Simulation summary

Task: estimate the r2SCAN molecular dynamics result for the recoil ejection of H from the surface of silicon (100) (clean p(2×2) asymmetric-dimer starting surface, HF uptake 3.4 nm⁻²) (outward normal impulse on the hydrogen atom, bound to 1 surface silicon atom and recessed 0.08 Å from the highest atom, recoil energy 3.698 eV, one trajectory in a 1.18 nm² cell at 0 K).
Answer: greatest force pulling the H back 2.96 eV/Å, rise of the H at the greatest force 0.62 Å, angle of its flight from the normal (as the H comes clear) 28 degrees, kinetic energy of its lateral motion (as the H comes clear) 0.05 eV, kinetic energy of the slab (as the H comes clear) 0.03 eV and largest displacement in the slab (as the H comes clear) 0.07 Å

Task: estimate the r2SCAN molecular dynamics result for the recoil ejection of H from the surface of GaAs (110) bearing one OH on every topmost Ga atom and one H on every topmost As atom (outermost H coordinated to 1 O of the surface, one run after a 6.189 eV kick straight out along the normal, lateral cell area 1.35 nm², 0 K).
Answer: greatest force pulling the H back 5.26 eV/Å, rise of the H at the greatest force 0.71 Å, angle of its flight from the normal (as the H comes clear) 61 degrees, kinetic energy of its lateral motion (as the H comes clear) 0.69 eV, kinetic energy of the slab (as the H comes clear) 0.07 eV and largest displacement in the slab (as the H comes clear) 0.20 Å